Calculated properties

According to DFT-r2SCAN, Ga7N3P4 (Cm) has a lattice constant a of 6.197 Å, a lattice constant b of 10.73 Å and a lattice constant c of 20.65 Å. At the DFT-r2SCAN level, Li7NbO6 (R3) shows a lattice constant a of 5.510 Å and a lattice constant c of 14.56 Å. At the DFT-r2SCAN level, BaNbNiAs₂ (I4̄m2) shows a lattice constant a of 4.028 Å and a lattice constant c of 13.71 Å. At the DFT-r2SCAN level, Zn substituting for Ga (next to 6 Ga, 1 Ni and 6 Pd) in Pd3NiGa4 (R3) (25% Zn) shows a lattice constant a of 6.847 Å, a lattice constant c of 8.324 Å, a mean distance from the doped site to its 13 nearest neighbours of 2.762 Å and a change in volume per atom of -0.610 %. At the r2SCAN+rVV10 level, Bi_Te in 2H-tungsten telluride (P6₃/mmc) (1-in-16 replacement) shows a lattice constant a of 3.539 Å, a lattice constant c of 14.32 Å, a mean distance from the doped site to its 3 nearest neighbours of 2.863 Å and a change in volume per atom of 0.194 %. According to DFT-r2SCAN, Ti_V in Na₂NbVS₄ (P6̄m2) (1-in-4 replacement) has a lattice constant a of 3.390 Å, a lattice constant c of 14.01 Å, a mean distance from the doped site to its 6 nearest neighbours of 2.456 Å and a change in volume per atom of 1.504 %. At the DFT-r2SCAN level, Ge_Ga (site 3 of 3) in ordered Ga₀.₇₅Al₀.₂₅As (P2₁) (1-in-12 replacement) shows a lattice constant a of 6.977 Å, a lattice constant b of 6.983 Å, a lattice constant c of 6.973 Å, a mean distance from the doped site to its 4 nearest neighbours of 2.555 Å and a change in volume per atom of 0.592 %. At the DFT-PBEsol level, Mn₆CoPt (P4/mmm) (remark: doubtful) shows a lattice constant a of 3.578 Å and a lattice constant c of 7.090 Å. At the DFT-r2SCAN level, V₅W₄ (I4/mmm) shows a lattice constant a of 9.182 Å and a lattice constant c of 9.217 Å. At the DFT-HSE06 level, Sn_Al in hexagonal caesium tetrafluoroaluminate (1-in-6 replacement) shows a lattice constant a of 9.691 Å, a lattice constant c of 3.858 Å, a mean distance from the doped site to its 6 nearest neighbours of 2.123 Å and a change in volume per atom of 6.531 %. At the DFT-r2SCAN level, P_O (site 2 of 8) in ordered Hf₀.₇₅Zr₀.₂₅O₂ (Pm) (1-in-16 replacement) shows a lattice constant a of 5.681 Å, a lattice constant b of 3.353 Å, a lattice constant c of 6.603 Å, a mean distance from the doped site to its 3 nearest neighbours of 2.507 Å and a change in volume per atom of 5.243 %. At the DFT-r2SCAN level, Cd_Zn in zinc gallium oxide spinel (1-in-8 replacement) shows a lattice constant a of 8.365 Å, a mean distance from the doped site to its 4 nearest neighbours of 2.113 Å and a change in volume per atom of 1.324 %. According to DFT-r2SCAN, Mg₂Pd₈Zn (P4/mmm) has a lattice constant a of 3.971 Å and a lattice constant c of 10.83 Å. At the DFT-HSE06 level, Cs2ThBr5I (I4mm) shows a lattice constant a of 8.209 Å and a lattice constant c of 11.77 Å. According to DFT-r2SCAN, Cl_S (site 3 of 3) in Ba₃Ti₂S₇ (I4/mmm) (1-in-14 replacement) has a lattice constant a of 4.812 Å, a lattice constant c of 25.30 Å, a mean distance from the doped site to its 2 nearest neighbours of 2.551 Å and a change in volume per atom of 0.514 %. At the DFT-r2SCAN level, Ni_Rh in Nb₂RhCo₂ (P4/mbm) (1-in-6 replacement) shows a lattice constant a of 6.809 Å, a lattice constant c of 2.978 Å, a mean distance from the doped site to its 14 nearest neighbours of 2.847 Å and a change in volume per atom of -0.400 %.